Simulation summary

| formula | space group | case | method | remark | result |
|---|---|---|---|---|---|
| borophosphosilicate glass with a 3:2:14 molar ratio of boron to phosphorus to silicon (model composition Si28B6P4O75) | - | reaction Si-O + H2 → Si-H + H-O of one molecule with one Si-O bond, representative scissile bond of 1.61 Å, attacked Si center 4-fold coordinated by O, departing O 2-fold by Si with a bond angle of 137° | r2SCAN+rVV10 | this method missed its lab check on reaction energies; the glass is a bond-switching model | E(product) − E(empty glass) − E(free molecule) 1.39 eV |
| bare W(110) following oxygen adsorption, 7.1 × 10¹⁴ cm⁻² O added | - | 0.85 nm^2 surface supercell | r2SCAN+rVV10 | this method missed its lab check on level shifts | Φ 5.14 eV; work function change relative to the unmodified surface 0.20 eV |
| clean (001) surface of silicon with 2×1 periodicity | - | reaction SiH3CH3(g) → SiH2CH3* + H* (dissociative adsorption) at neighbouring atoms of two dimers in one row (bare Ge and bare Ge), periodic surface cell, 2.36 nm² | HSE06-D3(BJ)//r2SCAN+rVV10 | not checked against measurements; a state with two lone dangling bonds may have a lower, spin-polarized form | E(product) − E(separated reactants) -1.69 eV |
| quartz (silica) | P3221 | carbon–germanium complex (C_Si–Ge_Si), charge 0, C1 symmetry, local vibrational mode: the 5th highest of 5, in a phonon gap | DFT-r2SCAN | may lie within the host's longitudinal optical band | normalized kinetic energy distribution (KED) weight in the mode for a neighboring O atom 1.38 Å away from the defect's C 0.25; normalized kinetic energy distribution (KED) weight in the mode for a neighboring O atom 1.39 Å away from the defect's C 0.21; fraction of the mode's kinetic energy on a nearby Si atom (larger contribution of 2 such atoms) 0.16; kinetic energy distribution (KED) fraction for the C atom in the defect 0.14; modal KE fraction (nearby Si, lower value of 2) 0.11; proportion of the vibrational mode's kinetic energy carried by an O neighbour 1.40 Å away from the C of the defect (greater share of 2 such neighbours) 0.05 |
| the aqueous cleavage of the Si-O bond of SiH3-OH by HF | - | 3 further explicit waters, etchant at 1 mol/L, associative path | r2SCAN-D4/SMD//B3LYP-D4 | this method missed its lab check | activation free energy at 25 °C (largest rise from the reactants or any earlier minimum) 44.5 kJ mol⁻¹; log10 of the Eyring rate constant per bond (s⁻¹) at 25 °C and 1 M etchant 5.0 |
| isolated neutral Tc–Ir atom pair | - | lowest electronic state obtained, classical binary collision, repulsive part of the potential only, energy in the centre-of-mass frame | scalar-relativistic PBE0 | not checked against measurements | transport cross section at 100 eV 4.80 Å²; transport cross section at 300 eV 3.30 Å²; transport cross section at 1000 eV 1.98 Å²; transport cross section at 3000 eV 1.12 Å² |
| one H2O molecule on free-standing pristine monolayer InSe | - | at the transition state for passing through | r2SCAN+rVV10 | bonds of the sheet break open | highest harmonic vibrational frequency of the guest (sheet fixed) 3658 cm^-1; 2nd highest harmonic normal-mode frequency of the guest with all host atoms fixed 2502 cm^-1; wavenumber of the guest's 3rd highest vibration in the harmonic approximation (sheet immobilized) 1496 cm^-1; 4th highest normal-mode frequency of the guest in the harmonic, frozen-sheet approximation 817 cm^-1; 5th highest normal-mode frequency of the guest in the harmonic, frozen-sheet approximation 620 cm^-1; 6th highest normal-mode frequency of the guest in the harmonic, frozen-sheet approximation 472 cm^-1 |
| interstitial N at the Σ3 (112)[1-10] symmetric tilt grain boundary in L12 Al3Sc | - | one impurity atom per 1.64 nm² | DFT-r2SCAN | not checked against measurements | ΔE_seg for the preferred segregation site, vs an interstitial site in bulk Al3Sc (<0 = bound) -0.98 eV |
| a-In–Ga–Zn–O with cation ratio In:Ga:Zn = 3:1:1 | - | In atom (neighbours O at 1.97, 2.04, 2.09 and 2.10 Å; nearest metal In at 3.06 Å; 2.56 Å from the defect) at an O vacancy (charge +1; the missing O was bonded to 4 In; nearest metals In at 2.1 Å, In at 2.2 Å, In at 2.6 Å, In at 2.6 Å and In at 3.7 Å) | DFT-r2SCAN | not checked against measurements; a learned potential made the glass; it may ionize in a larger cell; this method's Ga and In couplings were 30 to 70% too small in two measured radicals; the isotropic part lacks core polarization; this form is never the stable one in HSE06 | A_iso(¹¹⁵In) 126 MHz; ¹¹⁵In A-tensor principal value (smallest by absolute value) 125 MHz; principal ¹¹⁵In hyperfine coupling constant of intermediate magnitude 125 MHz; ¹¹⁵In A-tensor principal value (largest by absolute value) 128 MHz |
| amorphous In-Ga-Zn oxide (In:Ga:Zn = 3:1:2) | - | O atom (bonded to 3 In; 3.24 Å from the defect) at interstitial H (charge +1; as a hydroxyl; nearest metals In at 2.4 Å, In at 2.6 Å, In at 2.8 Å, In at 2.9 Å and In at 3.4 Å) | DFT-r2SCAN | such values missed their lab check; a learned potential made the glass | nuclear quadrupole coupling constant C_Q of ¹⁷O 4.89 MHz; electric-field-gradient (EFG) asymmetry η 0.46 |
| HfZrO4 | Cmmm | Au on Zr's site | DFT-r2SCAN | - | nearest-neighbour distance d_NN of Au (neighbour: O), charge -3 2.00 Å; displacement of Au from the lattice site in charge state -3 1.14 Å |
| gaseous HfHF | - | name: fluorohydridohafnium | binary-encounter-Bethe (BEB) theory on Hartree-Fock orbitals with an ωB97M-V threshold | not checked against measurements; Hartree-Fock's electronic state may differ from DFT's; spin-contaminated | maximum of the total ionization cross section σ_ion(E) for electron collisions 6.50 Å²; E(σ_max) for electron-impact ionization 64 eV |
| pre-reaction complex of the gas-phase silylation RhCl(PF3)2 + SiH2Cl2 → Rh(SiHCl2)(PF3)2 + HCl | - | spin singlet | PW6B95-D3(BJ)//ωB97X-D3(BJ) | not checked against measurements | enthalpy at 298 K with respect to the infinitely separated reactants -81.2 kJ mol⁻¹ |
| monoclinic zirconia | - | carbon in an interstitial position, lowest-energy configuration for each charge state | DFT-r2SCAN | not checked against measurements | lowest diagonal component of the elastic dipole tensor in its principal axes, for charge state +2 and a Fermi level at the valence band edge (positive if it swells the crystal) 3.5 eV; intermediate principal value of the elastic dipole tensor (positive = expansive) for charge state +2, Fermi level at the VBM 7.5 eV; most positive principal value of the elastic dipole tensor for charge state +2, Fermi level pinned at the VBM (positive for an expansive defect) 12.2 eV |
| MeSO3H adsorbed on Ru(0001), with a quarter layer of O in hcp hollows (2×2) | - | undissociated, 0.99 molecules/nm² | rev-vdW-DF2 | not checked against measurements; at best metastable, as a reacted form is lower in r2SCAN+rVV10 | ΔE_ads (negative means binding) -1.18 eV |
| NH2/NH-terminated β-Si3N4(0001) (6.0 NH2 nm⁻², 6.0 NH nm⁻²) | - | band of the scissor of NH2 bonded to two Si (one mode per cell) at the reacting site after the step N-MoF5* + NH3 → N-MoF4(NH2)* + HF (earlier: MoF6 binds at N-H and loses F as HF; one surface proton had also moved), supercell cross-section 1.5 nm² | rev-vdW-DF2 | such values missed their lab check in r2SCAN+rVV10; the product may have lower forms | harm. freq. 1535 cm^-1 |
| amorphous In2O3 | - | In atom (bonded to 5 O at 2.08 to 2.24 Å) (the lower in coupling of 2 such), quenched sample no. 3, free of defects | DFT-r2SCAN | such values missed their lab check, which had only other elements; a learned potential made the glass | ¹¹⁵In quadrupolar coupling constant C_Q 97 MHz; electric-field-gradient (EFG) asymmetry η 0.82 |
| low-density a-InGaZnO4 model with ρ = 4.75 g·cm⁻³ | - | Ga atom (bonded to 4 O; 2.95 Å from the defect) at interstitial H (charge -1; as H on metal; nearest metals Zn at 1.7 Å, In at 2.2 Å, In at 2.2 Å, Ga at 2.9 Å and In at 3.3 Å) | DFT-r2SCAN | such values missed their lab check; a learned potential made the glass; usually not the lowest form at this charge; includes a lasting rearrangement of the glass | C_Q (e²qQ/h) of ⁷¹Ga 16.0 MHz; electric-field-gradient (EFG) asymmetry η 0.48 |
| Cl/Si(100)-(2×1) at one Cl per dimer atom | - | SnCl4 adsorbed, simulation cell cross-section 1.18 nm² | r2SCAN+rVV10 | not checked against measurements | non-dissociative adsorption energy (negative if bound) -0.33 eV |
| Ag solute at the bcc Mo Σ5 (001) twist grain boundary | - | one impurity atom per 0.99 nm² | DFT-PBEsol | only its sign in r2SCAN was checked against measurements | solute-induced change in the work of separation per solute atom in the Rice-Wang model, lowest-energy site on either fracture surface (negative = embrittling) -1.66 eV |
| m-hafnium oxide | - | molybdenum atom occupying a hafnium lattice site, charge -1, spin 3/2, about C1 symmetry, nucleus: O with 3 Hf at 2.12 to 2.24 Å and 1 Mo at 2.23 Å, 2.23 Å from the atom with the most spin | r2SCAN on HSE06 geometries | in a test radical the isotropic part was over 25% off the all-electron value | isotropic ¹⁷O HFCC -6.10 MHz; A_dip(¹⁷O) (A∥ = A_iso + 2A_dip) 1.24 MHz |
| the aqueous cleavage of the Si-N bond of Si(NH2)3-NHSiH3 (a cluster model of silicon nitride) by HF with H3O⁺ | - | 3 further explicit waters, etchant at 1 mol/L, its parts already together, an alternative to the lowest path found, associative path | PBE0-D3(BJ)/SMD//B3LYP-D4 | this method missed its lab check; ωB97M-V's Si-N barriers are far below those from measured etch rates | activation free energy at 25 °C (largest rise from the reactants or any earlier minimum) 63.3 kJ mol⁻¹ |
| CH3OH* + Cl* → CH3O* + HCl* on Rh(111) (6.0 Cl/nm² precoverage) | - | cell cross-section 1.01 nm^2 | r2SCAN+rVV10//rev-vdW-DF2 | not checked against measurements; the slab's lower magnetic state isn't used | reaction energy with each species adsorbed separately 1.19 eV |
| reaction cyclo[C(CH2CH3)CH2CH2CHCH]* → EtCpH* + H* on Al/Co-terminated CoAl(110) | - | EtCpH: 1-ethylcyclopentadiene | RPBE//rev-vdW-DF2 | - | activation barrier relative to the adsorbed reactant 0.59 eV |
| a-In–Ga–Zn–O with cation ratio In:Ga:Zn = 1:3:6 | - | O atom (neighbours Zn at 1.86 Å (which has 4 O), Zn at 1.90 Å (4 O), Zn at 1.92 Å (4 O)), defect-free, melt-quenched sample 1, broadened by 1 eV, energy scale aligned to the experimental peak of ZnO | r2SCAN with half a core hole | not checked against measurements; a learned potential made the glass | O K-edge absorption cross section at the 1st of 2 peaks 1.04 Mb; σ_peak (O K-edge, 2nd of 2 peaks) 0.61 Mb |
| gaseous FeS | - | name: iron monosulfide | PBE0-D3(BJ)//ωB97X-D3(BJ) | not checked against measurements | vertical ionization energy 8.09 eV; vertical electron affinity 1.66 eV |
| acid dissociation [Cr(OH)2(H2O)4]⁺ ⇌ [Cr(OH)3(H2O)3] + H⁺ in water | - | - | ωB97M-V/SMD//B3LYP-D4 with no outer waters and a literature proton hydration energy | this method missed its lab check; the method's mean absolute error on like measurements is 4.1 log units | acid dissociation exponent at 25 °C 5.8; standard reaction free energy ΔG° at 25 °C 33.3 kJ mol⁻¹ |
| S substituting for Mo at the (211) twin boundary in C11b MoSi2 | - | replacing Mo at the most compressed boundary site, coverage of one solute atom per 0.85 nm² | DFT-r2SCAN | not checked against measurements; the solute relaxes over 1 Å off that site | ΔE_seg from a substitutional site in bulk MoSi2 (negative = attractive) -0.89 eV |
| orthorhombic Rh2Si | Pnma | (110) slab, outer planes as cut: Si/Rh/Rh/Rh at depths of 0.0/0.2/0.6/0.8 Å, axes: 5.5 × 3.9 × 7.4 Å | optB88-vdW//rev-vdW-DF2 | not checked against measurements | surface energy σ 2.16 J m-2 |
| freestanding (110)-oriented film of rocksalt AlN (Fm-3m, 16 cation layers thick) | - | unpassivated | r2SCAN+rVV10 | not checked against measurements; the k-mesh can miss a band edge | two-surface average ionization energy (IE) 4.75 eV; electron affinity χ (two-surface average) 3.15 eV; calculated E_g (counting any surface states) 1.61 eV |
| RhAl | Pm-3m | free-standing 1.33 nm diameter [111] nanowire, 54 atoms per repeat, as Al27Rh27, 300 K, current along the wire | PBEsol on rescaled r2SCAN geometries | not checked against measurements | ballistic-limit conductance (chemical potential shift Δμ = -0.2 eV) 5.48 G₀; ballistic-limit conductance (chemical potential shift Δμ = -0.1 eV) 5.02 G₀; ballistic-limit conductance (chemical potential shift Δμ = +0.1 eV) 6.73 G₀; ballistic-limit conductance (chemical potential shift Δμ = +0.2 eV) 3.97 G₀ |
| rocksalt magnesium oxide | - | silver in an interstitial position | r2SCAN with HSE06 band edges | a lower state may be missing | minimum stable charge q_min -1 e |